First-principles data

Compound  System  Functional  Remark  Result
substitutional carbon on the silicon site in the vicinity of the polar-face 4H-SiC/SiO2 interface  Si-face (0001) 4H-SiC/a-SiO2 interface 1, site 2.1 Å into the SiO2, bonded to 4 O  hybrid DFT (HSE06)  one site in one model  net magnetic moment (spin only) in charge state 0 0.00 μB; C–O bond length, the shortest bond of the C atom, in charge state 0 1.198 Å; q_IAO(C), charge state 0 0.74 e
Si-site vacancy near SiO2 on Si(001), model #3  0.5 Å on the Si side of interface 1, site bonded to 4 Si atoms  hybrid DFT (HSE06)  one site in one model  net magnetic moment (spin only) in charge state 0 0.00 μB; shortest Si-Si distance across the vacancy in charge state 0 2.65 Å
interstitial Li near the interface of amorphous SiO2 on amorphous InGaZnO4  0.7 Å into the amorphous SiO2 from interface 2, bonded to 3 O at charge +1  hybrid DFT (HSE06)  one site in one model  net magnetic moment (spin only) in charge state +1 0.00 μB; Li–O bond length, the shortest bond of the Li atom, in charge state +1 1.851 Å; q_IAO(Li), charge state +1 0.83 e